{"formula": "Ag2HgSnSTe3", "sg": "Cm", "xc": "TM", "formation energy from the elements [eV per atom]": -0.08}